DFT results

| Formula | Space group | System | measured | Theory | Result |
|---|---|---|---|---|---|
| Ti3W2NiCu3 | I4mm | - | - | r2SCAN meta-GGA | volume 13.9 Å³/atom |
| potassium tetrahydridozincate | Pnma | - | - | derived from HSE06, and from the study of self-trapping (r2SCAN, with the carrier's self-interaction removed), with any spin-orbit correction | theoretical band gap, with any spin-orbit shift, less the depth of the self-trapped hole's level 3.15 eV |
| alpha-stannous tungstate | - | - | band gap = 1.7 eV (α (orthorhombic), indirect, approximate) | HSE06 hybrid DFT | theoretical band gap 2.39 eV |
| SrBa₃Te₂Se₂ | Pm | - | - | r2SCAN+rVV10 | volume 38.0 Å³/atom |
| PbZr₆Ba | Cmcm | - | - | r2SCAN meta-GGA | density 6.74 g/cm³; energy above competing phases 75 meV/atom; cohesive energy 5.00 eV/atom; states at Fermi level 1.07 per eV per atom |
| ordered Mg₀.₅Zn₀.₅S | I4̄2d | - | - | r2SCAN meta-GGA | density 3.03 g/cm³; energy above competing phases 27 meV/atom; cohesive energy 3.58 eV/atom |
| Pd₅Mg₄Sb₄ | P4̄m2 | - | - | r2SCAN+rVV10 | density 7.33 g/cm³; energy above competing phases 9 meV/atom; cohesive energy 3.76 eV/atom; states at Fermi level 0.37 per eV per atom |
| Ta₂Ge₂C | P6₃/mmc | - | - | r2SCAN meta-GGA | volume 15.4 Å³/atom |
| NbRuO₄ | I4₁md | - | - | r2SCAN meta-GGA | density 6.39 g/cm³; energy above competing phases 18 meV/atom; cohesive energy 6.13 eV/atom; states at Fermi level 0.11 per eV per atom |
| pyrochlore Y2Hf2O7 | Fd-3m | (110) surface | - | r2SCAN meta-GGA | surface energy 1.25 J/m2 |
| SrLaO₂HSe | R3̄m | - | - | optB86b-vdW | volume 18.8 Å³/atom |
| BePd₅Mg₄ | Cmmm | - | - | r2SCAN meta-GGA | density 7.16 g/cm³; energy above competing phases 39 meV/atom; cohesive energy 3.76 eV/atom; states at Fermi level 0.29 per eV per atom |
| GdTi4C2O4 | P2/c | (100) surface | - | r2SCAN meta-GGA | work function 2.95 eV |
| Mg₆B₁₄O₃₀S | F23 | - | - | a learned potential, on slabs that it relaxed and DFT didn't | mean surface energy of the equilibrium shape, from slabs that a learned potential relaxed and DFT didn't 1.29 J/m²; share of the equilibrium shape on its main form of face, from slabs that a learned potential relaxed and DFT didn't 81 %; flatness of the equilibrium shape, from slabs that a learned potential relaxed and DFT didn't 1; elongation of the equilibrium shape, from slabs that a learned potential relaxed and DFT didn't 1; sphericity of the equilibrium shape, from slabs that a learned potential relaxed and DFT didn't 0.94 |
| In₂C₃N₆ | P6₃/mcm | - | - | r2SCAN meta-GGA | formation energy 0.02 eV/atom |
| BaS | Cmcm | - | BaS (Fm-3m): band gap = 3.78 eV | HSE06+D3 | theoretical band gap 2.85 eV |